* ordered AlSb0.2As0.8 (space group Imm2): r2SCAN+rVV10 net magnetization 0.00 μ_B/atom
* sodium germanate (space group Ama2): r2SCAN+rVV10 net magnetization 0.00 μ_B/atom
* Cs2Na2H3F (space group P4/nmm): r2SCAN+rVV10 net magnetization 0.00 μ_B/atom
* Sc2AsI2 (space group P-3m1): DFT-LDA net magnetization 0.00 μ_B/atom
* Li2Sr2MoN4 (space group P-1): DFT (PBEsol) net magnetization 0.00 μ_B/atom
* ordered Ba0.5Sr0.5NbO3 (space group Fm-3m): DFT (PBEsol) net magnetization 0.00 μ_B/atom
* niobium oxide dichloride (space group Fddd): r2SCAN+rVV10 net magnetization 0.00 μ_B/atom
* CaHo3Ni4B16 (space group P4/nmm): r2SCAN meta-GGA (remark: 4f moments left out) net magnetization 0.00 μ_B/atom